DFT results

We ran r2SCAN on C14 Laves phase Zn$_2$Mg (remark: doubtful) and found that its electronic density of states near the Fermi level (within about 0.4 eV) is 0.245 states/eV per atom.